DFT results

When Co at the Σ19 (331)[11̄0] symmetric tilt grain boundary in fcc Cu (solute in place of Cu, solute density per area 3.59 nm⁻²) is calculated with DFT-PBEsol (remark: the solute's site lies off the boundary plane), the magnetic moment of the Co impurity is 1.41 Bohr magnetons. We ran DFT-HSE06 on the Os_Hf defect in monoclinic HfO₂ (charge -3, spin 1/2, about C1 symmetry, nucleus: O with 3 Hf at 2.05 to 2.14 Å, 3.21 Å from the atom with the most spin) (remark: this charge is never the stable one) and found that its a_iso(¹⁷O) is -1.89 MHz, its anisotropic part b of the ¹⁷O hyperfine interaction (A∥ = a_iso + 2b) is -0.96 MHz, its nuclear quadrupole coupling constant of ¹⁷O is 1.00 MHz, its quadrupolar asymmetry parameter ηQ is 0.84, its net spin within the atom's Voronoi cell is 0.005 electrons and its Np↑ − Np↓ in the atom's PAW sphere is 0.003 electrons. When the S_Ge defect in zinc-blende Ge₀.₅Si₀.₅ (ordered model, charge q = 0, n_def = 1×10²⁰ cm⁻³) is calculated with r2SCAN + T-matrix and Boltzmann transport (remark: this method missed its lab check; rough, as its electronic state depends on the k-points; the real, disordered material conducts heat much less well; rough, as a distortion around the defect is nearly unstable; sensitive to a small gap between the defect's levels), the lattice thermal conductivity at 300 K with a boundary scattering length of 20 nm is 6.99 W/(m·K), the lattice thermal conductivity at 300 K with a boundary scattering length of 100 nm is 11.9 W/(m·K) and the lattice thermal conductivity at 300 K with a boundary scattering length of 1000 nm is 15.4 W/(m·K). When the ligand transfer F* + SnCl4 → Cl* + SnFCl3, which hands Cl to a top Ga atom (originally bonded to 3 F and 2 O) on fluorinated β-Ga2O3(010), with 11.6 F per nm² (1.37 nm² cell) is calculated with RPBE//r2SCAN+rVV10 (remark: r2SCAN+rVV10 missed its lab check on barriers; a higher saddle may lie on the way; a lower path may exist; a more strongly bound state lies off this path; the barrier may be largely the molecule's release from another site; the surface is metastable, as it has a lower form), the highest overall barrier between any state and a later state, with the desorption step counted is 0.92 eV. When the (O_C + Be_C) complex in cubic diamond (C) (charge +1, spin 1/2, about Cs symmetry, nucleus: C with 4 C at 1.53 to 1.56 Å, 2.42 Å from the atom with the most spin, mean of 2 alike) is calculated with PBEsol on HSE06 geometries, the isotropic HFCC for ¹³C is 10.7 MHz, the ¹³C anisotropic hyperfine parameter b (A∥ = a + 2b) is 4.25 MHz and the net spin within the atom's Voronoi cell is 0.030 electrons. We ran r2SCAN+rVV10 on wurtzite AlN with Zn on 25% of the cation sites and Mo on 8.33% of the cation sites (stress-free, one quasi-random Al32Zn12Mo4N48 cell, lowest unconstrained path found for polarization reversal in 48 formula units) (remark: not checked against measurements; an electronic state is unsure; a structure has almost no gap, so the k-mesh may be too coarse) and found that its switching barrier Eb is 89.5 meV per formula unit. We ran HSE06 on r2SCAN geometries on substitutional Cu on the Ga site at the Ga core of a Lomer dislocation in GaP (space group #216) (Burgers vector 1/2⟨110⟩, line along ⟨110⟩, glide plane (001), core structure: 5/7 ring, one defect per 15.4 Å of line) (remark: not checked against measurements; the crystal between the cell's cores is strongly sheared) and found that its stable q (core site, EF − EV = Eg/2) is -1 e, its thermodynamically stable defect charge state in bulk, midgap Fermi level is -2 e, its bulk defect level (0/-1) above Ev is 0.22 eV and its bulk defect level (-1/-2) above Ev is 0.80 eV. When the Fe_Ta defect in ferroelectric LiTaO₃ (space group #161) is calculated with DFT-r2SCAN, the shortest Fe–O separation, defect charge -3 is 2.00 Å and the off-centre displacement of the Fe atom at charge -3 is 0.04 Å.